Compound & Space group & Case & Theory & Result \\
\hline
ordered W$_{0.5}$Mo$_{0.5}$S$_{2}$ & - & sheet, in-plane strain: -0.5%, biaxial & GFN1-xTB (tight binding) & strain energy 0.578 meV atom⁻¹; mean normal membrane stress (tension positive) -0.627 N/m \\
hexagonal InIO$_{3}$ & #173 & - & MACE-MPA-0 (machine-learned potential) & volume per atom 15.4 A^3/atom \\